DFT results

1. C8HCsN4O2 (P-1): r2SCAN+rVV10 EFG Vzz (Cs) -3.08 ×10²¹ V/m², Cs-site field-gradient asymmetry parameter 0.34, abs(CQ) for Cs 0.255 MHz, highest nuclear quadrupole resonance frequency of cesium 0.054 MHz, EFG Vzz (H) 2.68 ×10²¹ V/m², H-site field-gradient asymmetry parameter 0.20
2. H2SiSr3 (Cmcm): r2SCAN+rVV10 EFG Vzz (Si) -2.48 ×10²¹ V/m², Si-site field-gradient asymmetry parameter 0.33, EFG Vzz (H) -0.07 ×10²¹ V/m², H-site field-gradient asymmetry parameter 0.32, abs(CQ) for H 0.0048 MHz, highest nuclear quadrupole resonance frequency of hydrogen 0.004 MHz
3. CsCu3Er2Se5 (Cmcm): DFT-r2SCAN EFG Vzz (Cs) 8.44 ×10²¹ V/m², Cs-site field-gradient asymmetry parameter 0.56, abs(CQ) for Cs 0.700 MHz, highest nuclear quadrupole resonance frequency of cesium 0.145 MHz
4. AuNi2Si4 (R-3m): DFT-r2SCAN EFG Vzz (Ni) 1.77 ×10²¹ V/m², Ni-site field-gradient asymmetry parameter 0.00, abs(CQ) for Ni 6.94 MHz, highest nuclear quadrupole resonance frequency of nickel 3.47 MHz